| Crystal | Case | Functional | Remark | Result |
|---|---|---|---|---|
| six-coordinate site of α-AlF₃(011̄2) | ligand transfer F* + Sn(acac)2 → acac* + SnF(acac), which hands acac to a top Al atom (originally bonded to 6 F), 1.92 nm² slab cell | HSE06-D3(BJ)//r2SCAN+rVV10 | not checked against measurements; the product has a lower form | energy change of reaction, separated reactants to products after desorption -1.05 eV; desorption energy of the volatile product 2.65 eV |
| the reaction CH2CO* → CH2C* + O* on Ir(100) | - | rev-vdW-DF2 | not checked against measurements | reaction energy at infinite separation of the adsorbed species 0.18 eV |
| reaction AlH(dmap)* → Al(dmap)* + H* on Al/Cu-terminated θ-CuAl2(101) | dmap: 1-dimethylamino-2-propoxide | RPBE//rev-vdW-DF2 | this method puts whole depositions too far uphill | reaction energy at infinite separation of the adsorbed species -0.12 eV |
| adsorbed Si₃H₈ → adsorbed SiH₃SiHSiH₃ + adsorbed H on Ni/Si-terminated NiSi(111) bearing 1.3 iPr-amd ligands per nm² | 1.54 nm² cell, iPr-amd: N,N'-diisopropylacetamidinate | rev-vdW-DF2 | not checked against measurements; an adsorbed state may be short-lived; only a state on top of the layer, and a chemisorbed one may have been missed; it may split as it lands | reaction energy at infinite separation of the adsorbed species -1.15 eV |
| the reaction AlH2(N(CH3)2)* → AlH2* + N(CH3)2* on Al/Cu-terminated η2-CuAl(001) (axes b < c < a) | - | RPBE//rev-vdW-DF2 | this method puts whole depositions too far uphill | reaction energy at infinite separation of the adsorbed species 0.42 eV |
| AlClF_ads → AlF_ads + Cl_ads on aluminum-terminated NiAl(100) | - | optB88-vdW//rev-vdW-DF2 | this method puts whole depositions too far uphill | reaction energy at infinite separation of the adsorbed species -0.44 eV |
| fluorinated α-phase Al₂O₃(0001) with 15.3 F per square nanometre | ligand transfer F* + B(CH3)3 → CH3* + BF(CH3)2, which hands CH3 to a top Al atom (originally bonded to 3 O and 3 F), 1.37 nm² slab cell | RPBE//r2SCAN+rVV10 | not checked against measurements; a surface atom is also pulled from its site; the product has a lower form | energy change of reaction, separated reactants to products after desorption 1.75 eV; desorption energy of the volatile product -0.09 eV |
| clean monoclinic ZrO₂(001) surface | etch step *OH + *OH → *O + H2O(g) (H2O forming from OH and a neighbouring OH; once the site has reacted with 2 HCl), A_cell = 1.07 nm² | rev-vdW-DF2//r2SCAN+rVV10 | not checked against measurements; the initial surface may have a lower form; the product is barely a minimum; the surface is metastable, as it has a lower form | reaction energy to the adsorbed products, before desorption 1.17 eV |